With r²SCAN, we obtain for a BaIrO3(110) slab (space group C2/c, #15) a r2SCAN molecular adsorption energy of H2 of -0.07 eV.

Calculations on a Sc2InSe4(001) slab (space group Cmcm, #63) with r²SCAN yield a r2SCAN molecular adsorption energy of H2 of -0.13 eV.